Computed values

According to LAK with a full core hole on r²SCAN geometries, an O atom (neighbours Ga at 1.87 Å (which has 4 O), Zn at 1.95 Å (4 O), Zn at 2.24 Å (5 O), In at 2.26 Å (6 O); 2.58 Å from the defect) at an O vacancy (charge +2; the missing O was bonded to 1 In, 1 Ga and 2 Zn; nearest metals Zn at 2.2 Å, Zn at 2.4 Å, Ga at 2.5 Å, In at 2.6 Å and Ga at 3.5 Å) in InGaZnO4 in the amorphous phase (1 eV line broadening, absolute energy scale set by the measured peak of ZnO) (remark: not checked against measurements; a learned potential made the glass) has an O K-edge σ_abs at peak 1 of 2 of 1.36 Mb and a σ_abs at O K-edge peak 2 of 2 of 0.43 Mb.